According to rev-vdW-DF2, the reaction Ir(hfac)(CO)2* + O* → Ir(hfac)(CO)* + CO2* on Ir(111) precovered with 5.0 O per nm² (1.61 nm² cell, hfac: hexafluoroacetylacetonate) (remark: this method missed its lab check on clean surfaces' barriers; the barrier may be far too high, as the path may not begin at the reactant's lowest pose; the barrier may be too low, as DFT didn't follow the whole path; DFT didn't follow the whole path) has an activation energy E$_a$ (reference: reactants adsorbed separately) of 2.14 eV. At the rev-vdW-DF2 level, the reaction CHCHCCHCHCHCCH* + O* → CHCHCCHCHCHCC* + OH* on the Rh(100) surface (remark: this method missed its lab check) shows an activation energy E$_a$ (reference: reactants adsorbed separately) of 1.26 eV.